Cs2InCl5 (I4mm) / GW (G₀W₀@PBEsol) / theoretical widest band gap in the vicinity of the Fermi level 6.070 eV / theoretical highest occupied to lowest unoccupied eigenvalue gap 6.070 eV